Compound	System	Theory	Remark	Result
bare TiN(100) slab	reaction [C8H18O3P]* + Ru(tmm)(CO)3 → [C8H18O3P]Ru(tmm)(CO)2* + CO (Ru(tmm)(CO)3 = tricarbonyl(trimethylenemethane)ruthenium) at a full inhibitor layer of octylphosphonic acid (bound by OctPO3H2 → PC8H18O3* + ½ H2; 5.0 per nm²), 1.78 nm² supercell, gas pressure 10 Pa	transition-state theory on optB88-vdW//r2SCAN+rVV10	not checked against measurements; from a constrained structure, not a true saddle; the final products' energy is unknown; with estimated vibrations	log10 of the net rate per site in s⁻¹, ignoring competing reactions (150 °C) -49.4; log10 of the net rate per site in s⁻¹, ignoring competing reactions (250 °C) -40.5; log10 of the net rate per site in s⁻¹, ignoring competing reactions (350 °C) -34.3
amorphous HfO2 surface with an OH density of 6.7 nm⁻²	reaction O-[C6H12BO2]* + HfCl4 → O-HfCl3* + [C6H12BO2]Cl at a full inhibitor layer of pinacolborane (bound by HBpin + H* → BC6H12O2* + H2; 3.3 per nm²), 1.19 nm² supercell, gas pressure 10 Pa	transition-state theory on rev-vdW-DF2//r2SCAN+rVV10	not checked against measurements; a surface atom is drawn up, over an unknown barrier; an unconfirmed saddle; includes a rearrangement of the surface; one patch of a glass that a learned potential made; other bonds change too; the top may be a constrained point on the way into the layer; with estimated vibrations	Arrhenius activation energy of the reaction from the adsorbed state (250 °C) 1.52 eV; log10 of the rate constant of the reaction from the adsorbed state in s⁻¹ (250 °C) -3.3; log10 of the reverse rate constant in s⁻¹ (250 °C) 1.4; log10 of the reaction probability per collision (250 °C) -17.1
bare Ru(0001)	reaction [C2H5S]* + Hf(NMe2)4 → NMe2* + [C2H5S]Hf(NMe2)3 (Hf(NMe2)4 = tetrakis(dimethylamido)hafnium) at a full inhibitor layer of diethyl disulfide (bound by Et2S2 → 2 C2H5S*; 2.5 per nm²), 1.57 nm² cell	optB88-vdW//r2SCAN+rVV10	not checked against measurements; from a constrained structure, not a true saddle	transition-state energy (relative to the separated reactants) 1.01 eV; activation barrier (from the adsorbed state) 1.89 eV
bare copper(111)	HfCl4 adsorbed on a full inhibitor layer of imidazole (bound by imidazole → C3H3N2* + ½ H2; 6.1 per nm²), 1.48 nm² supercell, gas pressure 10 Pa	transition-state theory on r2SCAN+rVV10	not checked against measurements; with estimated vibrations	log10 of the equilibrium fractional coverage by the intact molecule, ignoring reactions (250 °C) -9.0
low-cristobalite SiO2(101) carrying 4.9 surface-bound OCH3 species per nm²	HfCl4 adsorbed, supercell area of 1.63 nm²	optB88-vdW//r2SCAN+rVV10	not checked against measurements	molecular adsorption energy (negative if bound) -1.04 eV
bare molybdenum(110)	MoCl5 adsorbed on a full inhibitor layer of hexanethiol (bound by HexSH → C6H13S* + ½ H2; 5.9 per nm²), supercell area of 1.54 nm²	optB88-vdW//r2SCAN+rVV10	not checked against measurements; the adsorbed precursor is ionized, so this holds only at about one per cell	molecular adsorption energy (negative if bound) -1.34 eV
amorphous Si3N4 with 4.3 NH2 and 4.3 NH per nm²	reaction N-H* + Hf(NMe2)4 → N-Hf(NMe2)3* + HNMe2 (Hf(NMe2)4 = tetrakis(dimethylamido)hafnium) at a full inhibitor layer of pinacolborane (bound by HBpin + H* → BC6H12O2* + H2; 1.7 per nm²), 1.16 nm² cell, gas at 10 Pa	transition-state theory on rev-vdW-DF2//r2SCAN+rVV10	not checked against measurements; its edge-sharing tetrahedra may be unusually reactive; one patch of a glass that a learned potential made; the slab has a lower form; with estimated vibrations	log10 of the net rate per site in s⁻¹, ignoring competing reactions (150 °C) -19.5; log10 of the net rate per site in s⁻¹, ignoring competing reactions (250 °C) -17.4; log10 of the net rate per site in s⁻¹, ignoring competing reactions (350 °C) -15.9
W(110)-(2×1)-O (0.5 ML, threefold hollow sites)	reaction Ru(EtCp)2 → C14H17Ru* + H* (by C-H scission, on the surface's metal atoms; Ru(EtCp)2 = bis(ethylcyclopentadienyl)ruthenium) at a full inhibitor layer of (dimethylamino)trimethylsilane (bound by SiMe3(NMe2) → SiC3H9* + C2H6N*; 1.2 per nm²), less one molecule per cell,, 1.70 nm² supercell, gas pressure 10 Pa	transition-state theory on r2SCAN+rVV10	not checked against measurements; with estimated vibrations	Arrhenius activation energy of the reaction from the adsorbed state (250 °C) 0.60 eV; log10 of the prefactor of the reaction from the adsorbed state in s⁻¹ (250 °C) 13.5; log10 of the rate constant of the reaction from the adsorbed state in s⁻¹ (250 °C) 7.7; log10 of the reverse rate constant in s⁻¹ (250 °C) 6.4; log10 of the reaction probability per collision (250 °C) -0.6
model native oxide of Mo: a-MoO3, 4.1 OH nm⁻²	reaction O-H* + Ru(EtCp)(dmpd) → O-Ru(dmpd)* + EtCpH (Ru(EtCp)(dmpd) = (2,4-dimethylpentadienyl)(ethylcyclopentadienyl)ruthenium), 1.46 nm² supercell, gas pressure 10 Pa	transition-state theory on HSE06-D3(BJ)//r2SCAN+rVV10	r2SCAN+rVV10 missed its lab check on sticking probabilities; a spin crossing wasn't calculated; an approximate top, which may be no true saddle; an electron probably moves on adsorption; its electronic state is in doubt; one patch of a glass that a learned potential made; the adsorbed molecule is an ion; the path was followed in a higher electronic state; with estimated vibrations	log10 of the net rate per site in s⁻¹, ignoring competing reactions (150 °C) -10.4; log10 of the net rate per site in s⁻¹, ignoring competing reactions (250 °C) -6.1; log10 of the net rate per site in s⁻¹, ignoring competing reactions (350 °C) -3.3; log10 of the net rate per site in s⁻¹, ignoring competing reactions (450 °C) -1.8
non-crystalline RuO2 skin on Ru(0001) carrying 3.8 OH groups per nm² (native oxide of ruthenium, modelled)	tricarbonyl(trimethylenemethane)ruthenium adsorbed on a full inhibitor layer of butylphosphonic acid (bound by BuPO3H2 + OH* → PC4H10O3* + H2O; 3.8 per nm²), 1.57 nm² supercell, gas pressure 10 Pa	transition-state theory on optB88-vdW//r2SCAN+rVV10	not checked against measurements; its electronic state is in doubt; one patch of a glass that a learned potential made; with estimated vibrations	log10 of the equilibrium fractional coverage by the intact molecule, ignoring reactions (250 °C) -6.1
bare Co(0001)	reaction C5H7O2* + H2 → Hacac + H* at a full inhibitor layer of acetylacetone (enol) (bound by Hacac → C5H7O2* + ½ H2; 2.7 per nm²), 1.47 nm² cell, gas at 10 Pa	transition-state theory on rev-vdW-DF2//r2SCAN+rVV10	r2SCAN+rVV10 missed its lab check on layers' densities and losses	Arrhenius activation energy of the reaction from the adsorbed state (250 °C) 1.03 eV; log10 of the rate constant of the reaction from the adsorbed state in s⁻¹ (250 °C) 1.0; log10 of the reaction probability per collision (250 °C) -12.3